Compound  Space group  System  Functional  Remark  Result
Al₄As₂NP  P4̄2m, no. 111  -  PET-OMat-S (machine-learned potential)  -  ΔEf -0.55 eV/atom
O₆PbSnSr₂  I4/m, no. 87  P = 6 GPa  mBJ  doubtful  hole effective mass (harmonic mean over directions) 0.928 m_e
Al5AsSb4  R3m  -  GGA-PBEsol  -  a 4.295 Å; c lattice constant 52.61 Å; mass density 4.130 g/cc; avg. NN distance rNN 2.604 Å; shortest Al–neighbor distance in the first coordination shell 2.470 Å; distance from aluminum to the furthest atom in its first coordination sphere 2.669 Å
CoSn2  I4/mcm  +3% biaxial strain in the (001) plane, other dimensions held  GGA-PBEsol  -  wavenumber of the lowest-lying optical phonon at the Brillouin zone centre (negative if imaginary) 92.10 cm^-1
Cd₂FeO₈V₂  Cmce, no. 64  -  PBE+U  -  a 6.491 Å; b 12.45 Å; c lattice constant 8.656 Å
ordered AlAs₀.₇₅Sb₀.₂₅  R3m, no. 160  -  GGA-PBE  -  hole effective mass (harmonic mean over directions) 0.261 m_e
GeN₂Zn  R3m, no. 160  -  PET-OMAD-S (machine-learned potential)  -  GH 77.89 GPa; E_Hill 200.8 GPa; single-crystal elastic constant C11 282.1 GPa; single-crystal elastic constant C12 111.5 GPa; single-crystal elastic constant C13 82.38 GPa; single-crystal elastic constant C33 308.2 GPa
AlN₂Y  P3m1, no. 156  -  GGA-PBE  -  ε∞ (isotropic average) 6.113; direction-averaged n(0) 2.472; ne − no -0.139